| crystal | system | method | remark | result |
|---|---|---|---|---|
| a single Mg adatom on bare ZrN(100) | - | r2SCAN+rVV10 | this method missed its lab check on metal adatoms; the program warned about an electronic state | E$_{ad}$, free-atom reference (negative for exothermic adsorption) -1.263 eV |
| the aqueous conversion of [Zn(C10H13N2O8)]⁻ (distorted octahedral, singlet, ligand bound by 2 amine N and 4 carboxyl O, protonated at carboxyl O) to [Zn(C10H13N2O8)(H2O)]⁻ (octahedral, singlet, ligand bound by 2 amine N and 3 carboxyl O, protonated at carboxyl O) | balanced by liquid water; ligand, in any protonation state: ethylenediaminetetraacetate | PBE0-D3(BJ)/SMD//B3LYP-D4 with no outer waters | not checked against measurements | standard free energy change ΔG° at 25 °C 14.3 kJ mol⁻¹ |
| aqueous oxidation of the Ge-Si bond in Ge(OH)$_{3}$-SiH$_{3}$, a cluster model of SiGe, by peracetic acid with HF | microsolvated by 3 additional waters, 1 M etchant with its components preassociated, oxidation via a stepwise route | LC-ωPBE-D3(BJ)/SMD//B3LYP-D4 | this method missed its lab check | ΔG‡ of TS4 (Ge–Si bond scission) measured from the separated reactants at 25 °C 59.7 kJ mol⁻¹; Gibbs energy of the fourth intermediate relative to the separated reactants (with the bond broken and nothing in its place, 25 °C) 1.0 kJ/mol; Gibbs energy of the fifth intermediate relative to the separated reactants (with the bond broken and nothing in its place, 25 °C) 12.9 kJ/mol; Gibbs energy of the sixth intermediate relative to the separated reactants (with the bond broken and nothing in its place, 25 °C) 15.5 kJ/mol; Gibbs energy of the seventh intermediate relative to the separated reactants (with the bond broken and nothing in its place, 25 °C) 26.7 kJ/mol; Gibbs energy of the eighth intermediate relative to the separated reactants (with the bond broken and nothing in its place, 25 °C) 22.7 kJ/mol |
| surface obtained from clean α-Al$_{2}$O$_{3}$(1$\bar{1}$02) by exchanging 4.1 O/nm² for 2 Br apiece | simulation cell with a 1.22 nm² cross-section parallel to the surface | r2SCAN+rVV10 | a rebuilt layer, which a real surface needn't reach | N$_{broken}$ (back bonds, per cell) 12 |